first transition state in the aqueous cleavage of the Si-C bond of SiF3-CH(SiH3)2 (a cluster model of SiC or SiCO) by F⁻, 3 further explicit waters, etchant at 1 mol/L, associative path; at this point: Si-F forms and Si-O forms / B3LYP-D4/C-PCM / Si–C distance to the leaving group: 1.861 Å / magnitude of the imaginary vibrational frequency: 92 cm-1
gaseous SiMe2(SH)⁺, singlet, cation of: dimethyl(sulfanyl)silicon / ωB97X-D3(BJ) / Si–C distance (center to ligand): 1.824 Å / Si–S distance: 2.039 Å / C–Si–C valence angle: 122 deg / smallest C–Si–S bond angle: 116 deg / maximum C-Si-S angle: 122 deg